DFT results

| Compound | Method | Remark | Static dielectric constant |
|---|---|---|---|
| SiO<sub>2</sub>–CaO glass (63 mol% SiO<sub>2</sub>, 37 mol% CaO) | r²SCAN | a learned potential made the glass | 7.153 |
| SiO<sub>2</sub>–Al<sub>2</sub>O<sub>3</sub>–B<sub>2</sub>O<sub>3</sub> glass (68.4 mol% SiO<sub>2</sub>, 23 mol% Al<sub>2</sub>O<sub>3</sub>, 8.6 mol% B<sub>2</sub>O<sub>3</sub>) | r²SCAN | a learned potential made the glass | 5.006 |